Calculated properties

* the reaction (CH3)2NNH2* → CH3N(CH2)NH2* + H* on Rh(111) precovered with 1.9 (EtCp) per nm², 1.57 nm² cell: harmonic transition-state theory on r2SCAN+rVV10//rev-vdW-DF2 (remark: the same calculation in rev-vdW-DF2 missed its lab check on clean surfaces' barriers; any barrier to entering the layer is left out; the slab's lower magnetic state isn't used; may be too fast, as any rise to the separated fragments isn't counted) log10 of the reactive sticking coefficient at 300 °C, neglecting site blocking by the layer 0.0
* [Au(C10H13N2O8)(OH)]⁻ anion in water, square planar, singlet, ligand bound by 1 amine N and 2 carboxyl O, protonated at carboxyl O; ligand, in any protonation state: ethylenediaminetetraacetate: ωB97M-V/SMD//B3LYP-D4 with 12 explicit outer waters total IAO charge on the outer water molecules -0.42 e
* indium gallium oxide (amorphous, 3 In per 1 Ga), Ga atom (bonded to 4 O; 3.74 Å from the defect) at an O vacancy with one H 3.6 Å away (charge -1; as H on metal; the missing O was bonded to 3 In and 1 Ga; the metals nearest to the vacant site are Ga at 1.3 Å, In at 1.7 Å, In at 2.6 Å, In at 2.6 Å and In at 3.7 Å): LAK on r2SCAN geometries (remark: such values missed their lab check; a learned potential made the glass; metals trap two of the electrons, and in HSE06 such forms are almost never as stable as charge +1) quadrupole interaction constant C_Q of the ⁷¹Ga nucleus 21.5 MHz
* amorphous SiO2 terminated with 2.1 OSiMe3 and 2.1 OH per nm², C atom (in C5H9N2, which has no bond to the surface; bonded to H, C and N; one of 2 alike) of reacted 1,3-dimethylimidazol-2-ylidene (turned into C5H9N2 (with H from the slab, with no bond to the surface)), 0.69 nm⁻² coverage: r2SCAN ΔSCF on r2SCAN+rVV10 geometries (remark: not checked against measurements; one small patch, and a learned potential made the glass; the surface is metastable, as it has a lower form; other products may be lower) core-level C 1s binding-energy shift (relative to C bonded to H, C and N in gaseous IMe) 0.91 eV, initial-state part of the C 1s shift (relative to C bonded to H, C and N in gaseous IMe) 1.66 eV, final-state (screening) part of the C 1s shift (relative to C bonded to H, C and N in gaseous IMe) -0.75 eV
* HF2⁻ attack on Si(SiH3)3–Br (molecular model of silicon after a halogen etch) in water with rupture of the Si–Br bond, no additional explicit waters, 1 M etchant, associative pathway: r2SCAN-D4/SMD//B3LYP-D4 (remark: this method missed its lab check; no saddle was found, so a constrained structure stands in for it; with so few waters the separated reactants lie too high, so the etchant seems too reactive) Gibbs energy of activation for TS1 measured from the separated reactants (Si-F formation and H transfer, 25 °C) 21.4 kJ/mol, Gibbs free energy of TS2 (Si–Br bond cleavage) relative to the separated reactants at 25 °C -22.7 kJ/mol
* Cl2 on an initially clean (100) surface of Si0.5Ge0.5 with tilted (buckled) dimers in a p(2×2) arrangement, coverage 0.82 per nm², reacted: split into 2 × Cl (on Si), 1 Cl-Cl bond opened: r2SCAN+rVV10 (remark: one random arrangement of the alloy) total Bader charge of the atoms originally in the adsorbate -1.56 e, E_vac(after adsorption) − E_vac(before adsorption) 0.33 eV
* H-passivated InN(0001), except at the reaction site, reaction AlCH3(g) + NH2* → NH(AlH(CH3))* (insertion in a surface bond) at a surface In atom, H coverage of 3/4 monolayer, adjacent In-H group, surface supercell of 1.30 nm²: r2SCAN+rVV10 (remark: its electronic state is in doubt; the path was followed in a higher electronic state; the surface has already gained unpaired spins; the surface rearranged as it relaxed) ΔZPE‡ (transition state minus adsorbed state) -0.22 eV, ZPE correction to the adsorption energy of the unreacted adsorbed state 0.14 eV
* initially bare Co(0001), after adsorbing 4.8 Cl per nm², 0.63 nm² cell: r2SCAN+rVV10 (remark: this method missed its lab check on level shifts) work function Φ 5.09 eV, Δφ vs. the unmodified surface 0.02 eV
* TaC (space group Fm-3m), Rh on C's site: DFT-r2SCAN q_Bader(Rh) -1.37 e, magnetic moment on the Rh atom 0 Bohr magnetons, relaxation volume ΔV_rel 12.8 Å^3, d_min(Rh-Ta) 2.45 Å, d_min(Rh-C) 3.18 Å
* indium gallium oxide (amorphous, 2 In per 1 Ga), O atom (bonded to 3 Ga at 1.83 to 1.93 Å), defect-free, melt-quenched sample 3: r2SCAN with semicore states (remark: such values missed their lab check; a learned potential made the glass) C_Q (e²qQ/h) of ¹⁷O 6.95 MHz
* Ni(CO)4* → Ni(CO)3* + CO* on H-precovered (10.7 nm⁻²) Al/Ni-terminated NiAl(110), slab cell with a surface area of 0.94 nm²: r2SCAN+rVV10//rev-vdW-DF2 (remark: the same calculation in rev-vdW-DF2 missed its lab check on clean surfaces' barriers; the layer rearranges into a higher form than its reference, and a lower one may exist; the saddle has no imaginary mode on a rigid slab) Ea from the adsorbed reactant 0.63 eV
* the sublimation 1/2 Ga2(C6H14NO)2(Me)4(s) → GaC8H20NO(g) (C6H14NO has SMILES CC(C)N([O-])C(C)C), molecular crystal, space group P-1, 1 formula unit per primitive cell, hypothetical packing copied from the Al analogue: r2SCAN+rVV10//rev-vdW-DF2 (remark: the same calculation in rev-vdW-DF2 missed its lab check on differences between like compounds) sublimation energy excluding zero-point and thermal contributions 149.9 kJ/mol, ΔH_sub(298 K) 143.4 kJ/mol
* clean Ir(111) surface, band of the antisymmetric Ir-O stretch of O bonded to three Ir (2 modes per cell) at the reacting site after the step MoO2Cl2 → MoOCl2* + O*, 1.0 nm² per periodic cell: DFT-PBEsol (remark: the product may have lower forms) average length of the stretching bonds 2.046 Å
* regular (non-defect) N atom near the Si3N4-on-Si(001) interface, 2.3 Å into the amorphous Si3N4 from interface 2, total charge +1, reaction: H in a bond of the channel → H on the interface's N: r2SCAN + transition-state theory with a kT/h prefactor (remark: one path at one site in one model; not checked against measurements) log10 kf (kf in s⁻¹, ZPE-corrected) at 125 °C -13.3, log10 kf (kf in s⁻¹, ZPE-corrected) at 400 °C -2.4, log10 of the ZPE-corrected reverse rate constant in s⁻¹ at 125 °C -8.0, log10 of the ZPE-corrected reverse rate constant in s⁻¹ at 400 °C 0.8
* polar orthorhombic (Pca21) HfO2 with Ti on 6.25% of the cation sites, (001) film at +1% biaxial strain, one quasi-random Hf30Ti2O64 cell, lowest unconstrained path found for polarization reversal in 32 formula units: HSE06 on r2SCAN+rVV10 geometries (remark: the saddle is unconfirmed) calculated energy gap (at the transition state) 4.79 eV
* I-covered Ge(100) at 1.6 I atoms/nm², starting from the clean p(2×2) buckled-dimer surface, removal of one surface atom as GeI2(g), 1.28 nm² slab cell: HSE06//r2SCAN+rVV10 (remark: not checked against measurements; an upper bound) ΔE_removal at the most favorable site found, with any ligands drawn from the surface 3.74 eV
* diffusion of the interstitial O along the coincidence interface of Si-terminated NiSi2(111) with N-terminated TiN(111), 7:12 surface unit cells, twist angle 10.9°, in-plane strain in TiN of -2.8% and -2.8%: DFT-PBEsol (remark: the same calculation in r2SCAN missed its lab check; an idealized interface; some host atoms leave their sites in the lowest form) energy change on moving the defect from bulk NiSi2 to the boundary (negative if energetically favourable) -1.84 eV
* interstitial O near the interface of monoclinic HfO2(001) on amorphous SiO2, 5.2 Å into the amorphous SiO2 from interface 2, bonded to 1 O + 2 Si at charge +1, bonded to 2 Si at charge -2: HISS (remark: one site in one model; a metastable level in HSE06; the defect moves or rebonds away from this site; not converged with the cell's size; the same calculation in HSE06 missed its lab check) (-1/-2) charge transition level above the VBM of monoclinic HfO2 2.51 eV
* the reaction N2H4* → 2 NH2* on Mo(321) precovered with 6.3 Br per nm², 1.11 nm² cell: r2SCAN+rVV10//rev-vdW-DF2 (remark: not checked against measurements) ΔEr (each adsorbed species calculated separately) -2.96 eV
* amorphous In-Ga-Zn oxide (In:Ga:Zn = 1:4:1), Ga atom (bonded to 4 O; 3.99 Å from the defect) at an O vacancy (charge +2; the missing O was bonded to 2 Ga and 1 Zn; nearest metals Ga at 2.1 Å, Ga at 2.4 Å, Ga at 2.8 Å, Ga at 3.0 Å and Zn at 3.2 Å): LAK on r2SCAN geometries (remark: such values missed their lab check; a learned potential made the glass) quadrupole interaction constant C_Q of the ⁷¹Ga nucleus -17.2 MHz
* α-Al2O3 (space group R-3c), Zn on Al's site next to a vacancy of O, charge +2, spin 1/2, about C1 symmetry, nucleus: O with 4 Al at 1.87 to 1.96 Å, 3.77 Å from the atom with the most spin: r2SCAN on HSE06 geometries (remark: in a test radical the isotropic part was over 25% off the all-electron value) a_iso(¹⁷O) -5.10 MHz, electron–nuclear dipolar coupling constant T for ¹⁷O (A∥ = A_iso + 2T) -4.75 MHz
* hydroxylated wurtzite ZnO(0001) (5.6 bridging OH/nm²), surface O atom (bonded to Zn, and to Si of the adsorbate; accepting an H bond from O; 0.7 Å above the adsorbate-free surface's top heavy atom) beside reacted Si2Cl6 (split into Cl5Si2 (on O) and Cl (on Zn)), 0.92 nm⁻² coverage: r2SCAN ΔSCF on r2SCAN+rVV10 geometries (remark: its lab check passed, but had no case like this; the slab has an unscreened polarization field; other products may be lower) final-state component of the O 1s CLS (referenced to the substrate line) 0.74 eV
* indium gallium oxide (amorphous, 1 In per 5 Ga), Ga atom (bonded to 4 O; 3.00 Å from the defect) at an O vacancy with one H 3.2 Å away (charge -1; as H on metal; the missing O was bonded to 3 Ga; the metals nearest to the vacant site are Ga at 1.6 Å, In at 1.8 Å, Ga at 2.1 Å, Ga at 3.1 Å and Ga at 3.4 Å): DFT-r2SCAN (remark: such values missed their lab check; a learned potential made the glass; metals trap two of the electrons, and in HSE06 such forms are almost never as stable as charge +1) quadrupole interaction constant C_Q of the ⁷¹Ga nucleus -19.6 MHz, EFG asymmetry parameter η 0.37
* ordered Hf0.5Zr0.5O2 (space group Pc, no. 7), Ti–C defect pair (Ti_Hf–C_O), alloy with ordered site occupancies, energetically preferred defect structure taken separately for each charge: DFT-r2SCAN (remark: not checked against measurements) charge-state -2 relaxation volume, Fermi level pinned to the valence band edge 4.3 Å^3, relaxation volume for q = -2, EF at the CBM 0.1 Å^3, strain derivative of the defect formation energy, dE_f/dε, for biaxial tension in the (001) plane, q = -2, EF at the VBM -42 meV/%, formation energy change per unit tensile strain under [100] uniaxial stress, q = -2, EF at the valence band maximum 25 meV/%